Relaxed structures from a DFT study of the reaction SiH4(g) + NH2* → NH(SiH3)* + H2(g) (exchange with a surface group; the molecule's Si atom gives one of its own H atoms to the leaving group, and takes the surface's) at a surface In atom on otherwise H-covered InN(0001)

They can include metastable forms and reference structures, such as a clean host or a free molecule. Learned potentials proposed many of the starting structures, and made any amorphous part.

A slab (B3F9H21In48N49Si), relaxed in r2SCAN+rVV10 with the first 45 atoms held:
131
Lattice="12.2549 0 0 -6.1275 10.6131 0 0 0 27.5" pbc="T T F"
F 3.507 1.156 6
F 9.5 2.459 6
F -0.753 3.46 6
F -2.62 4.693 6
F 3.373 5.997 6
F 5.375 6.998 6
F 3.507 8.231 6
F -2.754 9.535 6
F -0.753 10.536 6
B 4.085 0 6.457
B -2.042 3.538 6.457
B 4.085 7.075 6.457
H 10.213 0 6.987
H 1.021 1.769 6.987
H 7.149 1.769 6.987
H 4.085 3.538 6.987
H 1.021 5.307 6.987
H 7.149 5.307 6.987
H -2.043 7.075 6.987
H -5.106 8.844 6.987
H 1.021 8.844 6.987
N 4.085 0 7.997
N 10.213 0 7.997
N 1.021 1.769 7.997
N 7.149 1.769 7.997
N -2.042 3.538 7.997
N 4.085 3.538 7.997
N 1.021 5.307 7.997
N 7.149 5.307 7.997
N -2.043 7.075 7.997
N 4.085 7.075 7.997
N -5.106 8.844 7.997
N 1.021 8.844 7.997
In 2.042 0 8.685
In 8.17 0 8.685
In -1.021 1.769 8.685
In 5.106 1.769 8.685
In 2.042 3.538 8.685
In 8.17 3.538 8.685
In -1.021 5.307 8.685
In 5.106 5.307 8.685
In -4.085 7.075 8.685
In 2.042 7.075 8.685
In -1.021 8.844 8.685
In 5.106 8.844 8.685
N 5.106 1.772 10.849
N 11.234 1.762 10.847
N 2.043 3.538 10.828
N 8.166 3.534 10.848
N -1.021 5.31 10.846
N 5.108 5.302 10.845
N -4.086 7.078 10.826
N 2.037 7.078 10.841
N -1.016 8.845 10.848
N 5.108 8.851 10.842
N -4.087 10.61 10.848
N 2.044 10.612 10.828
In 1.022 1.768 11.542
In 7.148 1.763 11.548
In 1.023 5.31 11.544
In 7.151 5.309 11.543
In -2.045 7.079 11.542
In 4.084 7.079 11.543
In 4.086 0.001 11.56
In -2.041 3.535 11.553
In 4.084 3.539 11.553
In 1.025 8.845 11.554
In 7.144 8.842 11.553
In 4.083 10.609 11.556
N 1.025 1.773 13.688
N 7.149 1.753 13.698
N -2.039 3.533 13.738
N 4.076 3.546 13.705
N 1.028 5.309 13.688
N 7.16 5.319 13.687
N -2.053 7.082 13.687
N 4.082 7.081 13.71
N 1.035 8.849 13.701
N 7.141 8.834 13.7
N 4.074 10.603 13.704
N 4.087 0.002 13.751
In 11.251 1.731 14.393
In 5.121 1.802 14.401
In 2.028 3.542 14.428
In 8.136 3.536 14.381
In -1.006 5.34 14.38
In 5.123 5.309 14.385
In -4.082 7.08 14.445
In 2.032 7.074 14.417
In -0.996 8.814 14.394
In 5.108 8.852 14.427
In -4.122 10.607 14.393
In 2.043 10.61 14.461
N 8.139 3.523 16.548
N -1.012 5.343 16.546
N 5.153 5.305 16.534
N 8.168 0 16.586
N -0.997 1.729 16.569
N 5.12 1.805 16.596
N 2.019 3.541 16.552
N -4.075 7.084 16.567
N 2.018 7.067 16.572
N -0.995 8.814 16.566
N 5.114 8.86 16.586
N -4.125 10.608 16.565
In -2.036 3.536 16.878
In -2.047 10.605 16.899
In 4.084 7.067 17.086
In 4.067 3.583 17.267
In 1.035 1.786 17.388
In 7.173 1.75 17.418
In 1.023 5.295 17.393
In 7.182 5.323 17.366
In -2.062 7.076 17.401
In 7.153 8.818 17.404
In 1.041 8.851 17.407
In 4.065 10.605 17.41
H 10.237 0.021 19.142
H 1.105 1.806 19.126
H 7.138 1.81 19.147
H 7.175 5.25 19.095
H 0.881 5.325 19.12
H 4.014 6.694 19.08
H -2.017 7.08 19.131
H 1.022 8.82 19.139
H -5.105 8.852 19.136
N 3.811 4.011 19.32
H 2.966 3.55 19.645
Si 4.058 5.483 20.103
H 5.399 5.714 20.675
H 2.988 5.851 21.057
